initially bare diamond(100), with symmetric dimers (2×1), after adsorbing 1.0 HF per nm², surface area of 1.01 nm² per cell by r2SCAN+rVV10 (remark: from a provisional projection; r2SCAN+rVV10's magnetism here may be an artefact) → mean ICOHP per H-C bond, added H with 1 C neighbors -8.30 eV, ICOBI bond index of the H–C bonds, averaged over added H with C coordination number 1 0.90